{"compound": "bare tungsten(110)", "system": "MoCl5 adsorbed on a full inhibitor layer of benzoic acid (bound by PhCOOH → C7H5O2* + ½ H2; 2.0 per nm²), less one molecule per cell,, A = 1.48 nm² per cell", "method": "optB88-vdW//r²SCAN+rVV10", "remark": "not checked against measurements", "energy change on adsorption of the intact molecule (negative if bound) [eV]": -6.23}
{"compound": "hydroxylated hexagonal La2O3(0001) (10.0 OH/nm²)", "system": "HfCl4 adsorbed on a full inhibitor layer of butanethiol (bound by BuSH + OH* → C4H9S* + H2O; 5.8 per nm²), less one molecule per cell,, A = 1.20 nm² per cell", "method": "r²SCAN+rVV10", "remark": "not checked against measurements; the slab has a lower form; the surface has many forms, and lower ones may exist", "energy change on adsorption of the intact molecule (negative if bound) [eV]": -0.56}
{"compound": "Mo native oxide, modeled as a-MoO3 with 4.1 OH/nm²", "system": "H2 adsorbed on a full inhibitor layer of bis(dimethylamino)dimethylsilane (bound by SiMe2(NMe2)2 + H* → SiC4H12N* + C2H7N; 2.0 per nm²), A = 1.46 nm² per cell", "method": "optB88-vdW//r²SCAN+rVV10", "remark": "r2SCAN+rVV10 missed its lab check on layers' densities and losses; one patch of a glass that a learned potential made", "energy change on adsorption of the intact molecule (negative if bound) [eV]": -0.19}
{"compound": "disordered RuO2/Ru(0001) with 3.8 OH nm⁻², a stand-in for ruthenium's native oxide", "system": "tetrakis(dimethylamido)molybdenum adsorbed, A = 1.57 nm² per cell", "method": "rev-vdW-DF2//r²SCAN+rVV10", "remark": "not checked against measurements; includes a change of the surface's moments; includes a rearrangement of the surface; its electronic state is in doubt; one patch of a glass that a learned potential made", "energy change on adsorption of the intact molecule (negative if bound) [eV]": -3.18}
{"compound": "a-Si3N4 with 4.3 NH2/nm² and 4.3 NH/nm²", "system": "bis(hexafluoroacetylacetonato)copper adsorbed, A = 2.33 nm² per cell", "method": "optB88-vdW//r²SCAN+rVV10", "remark": "not checked against measurements; a lower, reacted state exists; one patch of a glass that a learned potential made; the slab has a lower form", "energy change on adsorption of the intact molecule (negative if bound) [eV]": -1.86}
{"compound": "Si-OH/Ge-H-terminated Si0.5Ge0.5(100), every dimer having OH on its Si and H on its Ge, on alternate sides of the row", "system": "tetrakis(dimethylamido)hafnium adsorbed on a full inhibitor layer of (dimethylamino)trimethylsilane (bound by SiMe3(NMe2) + H* → SiC3H9* + C2H7N; 3.3 per nm²), A = 1.22 nm² per cell", "method": "HSE06-D3(BJ)//r²SCAN+rVV10", "remark": "not checked against measurements; one random arrangement of the alloy", "energy change on adsorption of the intact molecule (negative if bound) [eV]": -0.62}
{"compound": "a-HfO2 slab with 6.7 surface OH per nm²", "system": "HfCl4 adsorbed on a full inhibitor layer of FC6H4NH2 (bound by FC6H4NH2 + OH* → C6H5NF* + H2O; 3.3 per nm²), A = 1.19 nm² per cell", "method": "rev-vdW-DF2//r²SCAN+rVV10", "remark": "not checked against measurements; it binds more strongly between the inhibitors; one patch of a glass that a learned potential made", "energy change on adsorption of the intact molecule (negative if bound) [eV]": -0.58}
{"compound": "TiN(111), with a full layer of O in the places of the next N, and H on one O in three", "system": "bis(ethylbenzene)molybdenum adsorbed, 1.62 nm² cell", "method": "rev-vdW-DF2//r²SCAN+rVV10", "remark": "not checked against measurements", "energy change on adsorption of the intact molecule (negative if bound) [eV]": -1.19}